Computed values

isolated slab with 5 metal-atom layers built from bulk P21/c HfO₂ in the (1̄11) orientation, biaxial strain ε = +3%, bare surfaces
functional: r²SCAN on r²SCAN+rVV10 geometries
remark: not checked against measurements
surface energy γ (mean of both faces, relative to the equally strained crystal): 1.38 J/m^2
formation energy from unstrained monoclinic (P21/c) bulk: 462.3 meV per cation
E_bulk(parent crystal, same strain) − E_bulk(monoclinic P21/c, unstrained): 63.1 meV per cation
vacuum-level difference ΔE_vac between the two sides (absolute value): 0.00 eV

substrate-free Hf₀.₅Zr₀.₅O₂ film 6 cation layers thick, cut parallel to the (001) plane of the tetragonal P42/nmc crystal, indexed with a = 3.6 Å, b = 3.6 Å, c = 5.2 Å, Hf and Zr on alternating planes, each surface with 2 NH in place of O per 26 Å²
functional: r²SCAN on r²SCAN+rVV10 geometries
remark: not checked against measurements; it may have no barrier to the lower form; only metastable
surface energy γ (mean of both faces, relative to the crystal and free NH3 and H2O at 0 K): 2.90 J/m^2
formation energy relative to bulk monoclinic P21/c and gas-phase NH₃ and H₂O at 0 K: 886.5 meV per cation
formation energy per NH replacing one O of the pristine slab, using NH₃ and producing H₂O (negative if favorable): 1.177 eV

free-standing (100) slab of antipolar orthorhombic (Pbca) ZrO₂ with 6 cation layers, indexing cell 10.1 Å × 5.3 Å × 5.1 Å, HCl uptake of 1 per 27 Å² per side
functional: r²SCAN on r²SCAN+rVV10 geometries
remark: not checked against measurements
surface energy γ (mean of both faces, relative to the crystal and free HCl at 0 K): 0.69 J/m^2
energy with respect to the bulk monoclinic (P21/c) phase and isolated HCl at 0 K: 232.6 meV per cation
ΔE_bulk of the parent phase relative to the m-phase (P21/c): 39.8 meV per cation
reaction energy per HCl taken up by the bare film (negative if exothermic): -1.980 eV